Computed values

[transition-state theory on rev-vdW-DF2//r2SCAN+rVV10] amorphous SiO2 film surface with an areal OH density of 4.1/nm², (tert-butyl)phosphine adsorbed, cell footprint 1.45 nm², gas pressure set to 10 Pa (remark: not checked against measurements; one patch of a glass that a learned potential made; the slab has a lower form): common logarithm of the fraction of sites occupied by the intact molecule at equilibrium at 250 °C, disregarding reactions = -5.7
[transition-state theory on optB88-vdW//r2SCAN+rVV10] clean W(110), AlCl3 adsorbed on a full inhibitor layer of (dimethylamino)trimethylsilane (bound by SiMe3(NMe2) → SiC5H14N* + ½ H2; 2.0 per nm²), less one molecule per cell,, cell footprint 1.48 nm², gas pressure set to 10 Pa (remark: not checked against measurements; with estimated vibrations): common logarithm of the fraction of sites occupied by the intact molecule at equilibrium at 250 °C, disregarding reactions = 0.0
[transition-state theory on HSE06-D3(BJ)//r2SCAN+rVV10] NH2/NH-terminated amorphous Si3N4 (4.3 NH2/nm², 4.3 NH/nm²), tricarbonyl(1,3-cyclohexadiene)ruthenium adsorbed on a full inhibitor layer of butanal (bound by butanal → C4H8O*; 0.9 per nm²), cell footprint 1.16 nm², gas pressure set to 10 Pa (remark: not checked against measurements; one patch of a glass that a learned potential made; the slab has a lower form; with estimated vibrations): common logarithm of the fraction of sites occupied by the intact molecule at equilibrium at 250 °C, disregarding reactions = -6.3